We ran r²SCAN+D4 on the In₃Se₂ (10-11) surface [#166] (10.5 Å thick layer) and found that its electronic DOS in a window of about ±0.2 eV centered on the Fermi energy is 0.222 states/eV per atom. When the (0001) surface of CdSb2 [P-3m1] (11.0 Å film) is calculated with hybrid DFT (HSE06), the electronic DOS in a window of about ±0.2 eV centered on the Fermi energy is 0.466 states/eV per atom. When Au3Cu7 [C2/m] is calculated with HSEsol, the electronic DOS in a window of about ±0.2 eV centered on the Fermi energy is 0.222 states/eV per atom. We ran r²SCAN+rVV10 on Heusler MgNi₂Sb and found that its electronic DOS in a window of about ±0.2 eV centered on the Fermi energy is 0.398 states/eV per atom and its Fermi-surface average of v_F is 6.641 10⁵ m/s. We ran v2-sregTM on the VIr₂ (001) surface [#141] (5.8 Å thick layer) and found that its electronic DOS in a window of about ±0.2 eV centered on the Fermi energy is 1.282 states/eV per atom, its spin polarization around the Fermi energy is 2.87 % and its maximum site-projected spin moment is 0.157 Bohr magnetons. We ran hybrid DFT (HSE06) on a film with its surfaces parallel to the (100) planes of BaPtGa₃ (thickness of about 11 Å, with substitution of the outermost Ga by Al) and found that its electronic DOS in a window of about ±0.2 eV centered on the Fermi energy is 0.514 states/eV per atom. When Pd₂Ni [#71] is calculated with hybrid DFT (HSE06), the electronic DOS in a window of about ±0.2 eV centered on the Fermi energy is 0.458 states/eV per atom, the spin polarization around the Fermi energy is -56.56 % and the maximum site-projected spin moment is 1.381 Bohr magnetons. When the HfNb₃C₂N₂ (010) surface [#8] (7.7 Å thick layer) is calculated with DFT (r2SCAN), the electronic DOS in a window of about ±0.2 eV centered on the Fermi energy is 0.440 states/eV per atom. When the Mg₃AgCu₂ (110) surface [#123] (8.8 Å thick layer) is calculated with rev-vdW-DF2 (remark: doubtful), the electronic DOS in a window of about ±0.2 eV centered on the Fermi energy is 0.404 states/eV per atom. When the Pd₈Cu (110) surface [#139] (5.8 Å thick layer) is calculated with r²SCAN+SOC, the electronic DOS in a window of about ±0.2 eV centered on the Fermi energy is 1.536 states/eV per atom. We ran hybrid DFT (HSE06) on MgLaNi₂As₂ [#164] and found that its electronic DOS in a window of about ±0.2 eV centered on the Fermi energy is 0.367 states/eV per atom. We ran r²SCAN+SOC on the PtAu₃ (11-20) surface [#166] (7.1 Å thick layer) (remark: doubtful) and found that its electronic DOS in a window of about ±0.2 eV centered on the Fermi energy is 0.501 states/eV per atom. We ran HSE06+D3(BJ) on Ti2SiAsTe2 [P-4m2] and found that its electronic DOS in a window of about ±0.2 eV centered on the Fermi energy is 0.273 states/eV per atom. When the (100) surface of YRh2Zn4 [P42/mnm] (7.4 Å film) is calculated with r²SCAN+SOC (remark: doubtful), the electronic DOS in a window of about ±0.2 eV centered on the Fermi energy is 0.386 states/eV per atom. When TiPdZn₂ [#216] is calculated with DFT (LDA), the electronic DOS in a window of about ±0.2 eV centered on the Fermi energy is 0.510 states/eV per atom and the Fermi-surface average of v_F is 3.071 10⁵ m/s. When the PtAg₅ (110) surface [#123] (8.0 Å thick layer) is calculated with rev-vdW-DF2, the electronic DOS in a window of about ±0.2 eV centered on the Fermi energy is 0.377 states/eV per atom.